Computed values

When a surface Si atom (bonded to H and 3 N; 0.2 Å below the adsorbate-free surface's top heavy atom) beside reacted SiH3(NMe2) (split into C2H8NSi (on N and Si) and H (on Si)) on pristine (0001) facet of β-phase Si<sub>3</sub>N<sub>4</sub> (surface concentration Γ = 0.67 nm⁻²) is calculated with r2SCAN+rVV10 (remark: the surface is metastable, as it has a lower form; other products may be lower), the r(Si-H) is 1.46 angstrom, the shortest Si–N bond length is 1.73 angstrom and the longest Si-N bond distance is 1.79 angstrom.